crystal & symmetry & case & method & remark & surface energy γ [J/m2] \\
\hline
FeCo₂B(121) slab & Pnma & - & DFT (r2SCAN) & - & 2.7 \\
stannite Cu₂BeSnSe₄(110) slab & - & - & DFT (r2SCAN) & - & 0.4 \\
YInSe₂(0001) slab & R-3m & - & r2SCAN+rVV10 & may be polar & 0.7 \\
Rb₃AsS₄(110) slab & I-43m & - & DFT (r2SCAN) & - & 0.2 \\
Ta3Mn7FeAl & P3m1 & (01-11) surface & DFT (r2SCAN) & - & 2.3 \\
CaPb₇(100) slab & Fm-3m & - & DFT (r2SCAN) & - & 0.4 \\
chalcopyrite ZnSnAs₂(110) slab & - & - & DFT (r2SCAN) & - & 0.7 \\
chalcopyrite ZnSiP₂(101) slab & - & - & DFT (r2SCAN) & - & 1.1 \\
GeI₃(010) slab & Pnma & - & r2SCAN+rVV10 & - & 0.1 \\
VPt8 & I4/mmm & (301) surface & DFT (r2SCAN) & - & 1.8 \\
Sm4AlS2 & Cmcm & (130) surface & r2SCAN+rVV10 & - & 1.0 \\
Ti₉O₂N₄(01-14) slab & P-3c1 & - & DFT (r2SCAN) & - & 2.3 \\
Ba3V2O8 & R-3m & (01-15) surface & r2SCAN+rVV10 & - & 0.8 \\
cubic perovskite BaNbO3 & Pm-3m & (210) surface & DFT (r2SCAN) & - & 1.5 \\
CePd₂Al₂(101) slab & P4/nmm & - & DFT (r2SCAN) & - & 1.4 \\
BaLa₂Se₄(211) slab & I-42d & - & DFT (r2SCAN) & - & 0.6 \\